MACE-MPA-0 (machine-learned potential) predicts that Ag3Sb2 [Ibam, No. 72] has a formation energy of 0.10 eV atom⁻¹.
r2SCAN+rVV10 gives PdPtFe4 [F-43m, No. 216] (+2% uniaxial strain parallel to [001]) a net magnetization of 1.99 Bohr magnetons per atom.
SevenNet-0 (machine-learned potential) predicts that PbCu2BeTe4 [Ama2, No. 40] has a bulk modulus B_0 of 45 GPa.
GGA-PBEsol gives Ir6VTi [P-6m2, No. 187] (P = 10 GPa) a mean density of states in a window of roughly ±0.2 eV centred on E_F of 0.574 states/eV per atom.
DD-r2SCANH gives RbMgIrCl6 [P312] a calculated energy gap of 5.67 eV.
GGA-PBEsol gives Sn2V3TiGe2 [P3m1, No. 156] an average volume per atom of 17.3 Å^3/atom.
MACE-MPA-0 (machine-learned potential) gives Sn5Cd2S7 [R3m, No. 160] a formation energy of -0.36 eV atom⁻¹.
MACE-MPA-0 (machine-learned potential) predicts that BiInHg2Sr [C2/m, No. 12] has an average volume per atom of 30.5 Å^3/atom.